Computed values

## bare Ir(111), surface Ir atom (bonded to 9 Ir, and to Si of the adsorbate; level with the adsorbate-free surface's top heavy atom) beside intact adsorbed SiCl4, coverage 0.98 per nm²
r²SCAN on r²SCAN+rVV10 geometries results
remark: at best metastable, as a reacted form is lower
Bader charge of Ir (ground state): -0.37 e
Bader charge of Ir (with the core hole, counting its charge): -0.52 e